Computed values

compound  space group  system  theory  remark  result
orthorhombic Al$_6$P$_2$AsSb$_3$  Pmm2  neutral $\mathrm{Al_{P}}$ center (site 2 of 2), supercell size: 24 atoms, reference: pure elements  DFT-PBE  doubtful: it includes the strain energy of another functional's geometry  formation energy 3.53 eV
orthorhombic NbNi$_3$(100)  Pmmn  8.5 Å slab  WC  doubtful: it includes the strain energy of another functional's geometry  surface energy 2.46 J/m²
MgZn4S3O2  Imm2  -  DFT-r2SCAN  -  hole mass (harmonic mean over directions) 0.545 m_e; highest zone-centre vibration of the computed cell 539.0 cm⁻¹; energy of mixing from MgZn4O5 and MgZn4S5 in the Imm2 structure 67.85 meV/atom
tetragonal BeTa$_2$  I4/mcm  neutral $\mathrm{V_{Be}}$ center, 24-atom simulation cell  DFT-PBEsol  -  mean outward shift of the defect site's first shell of neighbours 0.015 Å; largest shift of a host atom 0.143 Å
rutile-type calcium dibromide(001)  -  8.8 Å slab  PBEsol+D3  -  electron affinity 2.34 eV
tetragonal Sr$_2$HfZrO$_6$  I4/m  -  DFT-PBEsol  -  mean electron effective mass 0.66 electron masses
rhombohedral Y$_2$ScInN$_4$  R3m  neutral $\mathrm{In_{Y}}$ center (site 1 of 2), supercell size: 32 atoms, reference: pure elements  DFT-PBEsol  -  formation energy 4.12 eV
H2Mg2SiO5  Cm  -  DFT-PBEsol  -  lattice constant a 9.885 Å; lattice constant b 10.79 Å; lattice constant c 5.043 Å